First-principles data

Compound, System, Method, Remark, Result
dissociation of adsorbed MoO2Br2 into adsorbed MoO2Br and Br on CO-precovered Mo(110) (10.7 CO per nm²), surface cell area 1.12 nm², harmonic transition-state theory on r2SCAN+rVV10//rev-vdW-DF2, "the same calculation in rev-vdW-DF2 missed its lab check on clean surfaces' barriers; it may split as it lands; the saddle has no imaginary mode on a rigid slab; may be too fast, as any rise to the separated fragments isn't counted", log10 k_f(200 °C) in s⁻¹ 3.1; log10 k_f(300 °C) in s⁻¹ 4.6; log10 k_f(400 °C) in s⁻¹ 5.7
Ni(C2H5)Cl* dissociation to NiCl* + C2H5* on Ni2Al3(10-11)-Al, -, harmonic transition-state theory on rev-vdW-DF2, this method missed its lab check on barriers, "log10 k_f(200 °C) in s⁻¹ 6.9; log10 k_f(300 °C) in s⁻¹ 7.8; log10 k_f(400 °C) in s⁻¹ 8.5; log₁₀(k_−1/s⁻¹), reverse step, per site with θ = 1 for each reacting adsorbate, T = 300 °C 4.5"
reaction Ru(CH3)Cp(CO)2* → Ru(cyclo[CCHCHCHCH])(CH3)(CO)2* + H* on Ru(0001) precovered with 7.5 NH per nm², surface cell area 1.59 nm², harmonic transition-state theory on RPBE//rev-vdW-DF2, "the layer has a lower arrangement that the search missed; may be too fast, as any rise to the separated fragments isn't counted; the reactant is unbound in this method, so this means little", log10 k_f(200 °C) in s⁻¹ 6.9; log10 k_f(300 °C) in s⁻¹ 7.9; log10 k_f(400 °C) in s⁻¹ 8.5
reaction Ir(CH2CHCHCH2)(Cp)* → Ir(cyclo[CCHCHCHCH])(CH2CHCHCH2)* + H* on Ir(211) precovered with 1.6 (Cp) per nm², surface cell area 1.82 nm², harmonic transition-state theory on optB88-vdW//rev-vdW-DF2, "the same calculation in rev-vdW-DF2 missed its lab check on clean surfaces' barriers; the barrier may be too high, as the path starts above the reactants' lowest state; may be too fast, as any rise to the separated fragments isn't counted", "log10 k_f(200 °C) in s⁻¹ 1.8; log10 k_f(300 °C) in s⁻¹ 3.6; log10 k_f(400 °C) in s⁻¹ 4.8; log₁₀ of the reaction probability per gas-surface collision at 300 °C, without blocking by the layer 0.0"
reaction MoO2* → MoO* + O* on Si-terminated Mo3Si(110) precovered with 11.8 O per nm², surface cell area 1.35 nm², harmonic transition-state theory on r2SCAN+rVV10//rev-vdW-DF2, "the same calculation in rev-vdW-DF2 missed its lab check on clean surfaces' barriers; the surface itself rearranges; the layer rearranges into a higher form than its reference, and a lower one may exist; the layer has a lower arrangement that the search missed", log10 k_f(200 °C) in s⁻¹ -1.4; log10 k_f(300 °C) in s⁻¹ 1.1; log10 k_f(400 °C) in s⁻¹ 2.8
TaCl5* → TaCl4* + Cl* on Al-terminated Al3Ta(110) with 17.2 Al/nm² preadsorbed, surface cell area 1.4 nm², harmonic transition-state theory on optB88-vdW//rev-vdW-DF2, "the same calculation in rev-vdW-DF2 missed its lab check on clean surfaces' barriers; an adsorbed state may be short-lived; no saddle was found on the path; may be too fast, as any rise to the separated fragments isn't counted", log10 k_f(200 °C) in s⁻¹ 11.8; log10 k_f(300 °C) in s⁻¹ 12.1; log10 k_f(400 °C) in s⁻¹ 12.3
reaction MoH(Cp)* → Mo(Cp)* + H* on Si-terminated Mo5Si3(110), -, harmonic transition-state theory on r2SCAN+rVV10//rev-vdW-DF2, the same calculation in rev-vdW-DF2 missed its lab check on barriers, "log10 k_f(200 °C) in s⁻¹ 12.7; log10 k_f(300 °C) in s⁻¹ 12.8; log10 k_f(400 °C) in s⁻¹ 12.8; log₁₀(k_−1/s⁻¹), reverse step, per site with θ = 1 for each reacting adsorbate, T = 300 °C 11.8"
the reaction Al(CH3)3* + CuI* → Al(CH3)3I* + Cu* on Al/Cu-terminated η2-CuAl(001) (axes b < c < a), -, harmonic transition-state theory on optB88-vdW//rev-vdW-DF2, the same calculation in rev-vdW-DF2 missed its lab check on barriers; further bonds break past the saddle, "200 °C forward rate constant per site at unit coverages, log10(k/s⁻¹) -1.1; 300 °C forward rate constant per site at unit coverages, log10(k/s⁻¹) 1.0; 400 °C forward rate constant per site at unit coverages, log10(k/s⁻¹) 2.5; log₁₀(k_−1/s⁻¹), reverse step, per site with θ = 1 for each reacting adsorbate, T = 300 °C 6.1"
reaction Hf(NH3)CpCl3* → Hf(HCl)(NH2)CpCl2* on Hf/N-terminated HfN(100), -, harmonic transition-state theory on RPBE//rev-vdW-DF2, "an adsorbate's ring lies on the surface, and has nearly left its metal; the barrier may be far too high, as the path may not begin at the reactant's lowest pose; a reactant or product has no intact minimum; further bonds break past the saddle", log10 k_f(200 °C) in s⁻¹ -7.8; log10 k_f(300 °C) in s⁻¹ -4.4; log10 k_f(400 °C) in s⁻¹ -2.0
reaction Mo(CH3C(CH2)(CH3)N)((CH3)3CN)* → Mo((CH3)3CN)* + CH3C(CH2)(CH3)N* on Mo/Si-terminated tetragonal MoSi2(110), -, harmonic transition-state theory on rev-vdW-DF2, this method missed its lab check on barriers, "log10 k_f(200 °C) in s⁻¹ -1.9; log10 k_f(300 °C) in s⁻¹ 0.7; log10 k_f(400 °C) in s⁻¹ 2.6; log₁₀(k_−1/s⁻¹), reverse step, per site with θ = 1 for each reacting adsorbate, T = 300 °C 6.0"
the reaction Ru(C6H6)(chd)* → Ru(cyclo[CH2CHCHCHCHCH])(C6H6)* + H* on Al/Ru-terminated RuAl(110), "chd: 1,3-cyclohexadiene", harmonic transition-state theory on RPBE//rev-vdW-DF2, "the barrier may be too low, as DFT didn't follow the whole path; the reactant is unbound in this method, so this means little", log10 k_f(200 °C) in s⁻¹ 8.3; log10 k_f(300 °C) in s⁻¹ 9.1; log10 k_f(400 °C) in s⁻¹ 9.6
step Ti(CH3)Cl3* + H* → Ti(CH3)Cl2* + HCl* on the C54 TiSi2(131) surface terminated by Si/Ti (setting a < b < c), -, harmonic transition-state theory on optB88-vdW//rev-vdW-DF2, "the same calculation in rev-vdW-DF2 missed its lab check on barriers; the path's real top is probably higher; probably too high; only an estimate, as no saddle converged; a reactant or product has no intact minimum", "200 °C forward rate constant per site at unit coverages, log10(k/s⁻¹) -9.6; 300 °C forward rate constant per site at unit coverages, log10(k/s⁻¹) -5.3; 400 °C forward rate constant per site at unit coverages, log10(k/s⁻¹) -2.3"